## a-SiO2 surface at a coverage of 4.1 F nm⁻², etch step (*O)3SiF + ClF3(g) → (*O)2SiF2 + *OClF2 (ClF3 breaking the Si-O back bond), at the silicon atom that originally has one 1.56 Å Si-F bond and 1.61, 1.62 and 1.64 Å Si-O bonds, losing the 1.64 Å bond, 1.45 nm² per cell
r2SCAN+rVV10 results
remark: one edge is a state of the slab's back; one patch of a glass that a learned potential made; one site of one small amorphous model; the surface is metastable, as it has a lower form
E_HOMO − E_vac of the slab before reaction: -8.84 eV
lowest unoccupied orbital energy of the initial slab on the absolute vacuum scale: -2.35 eV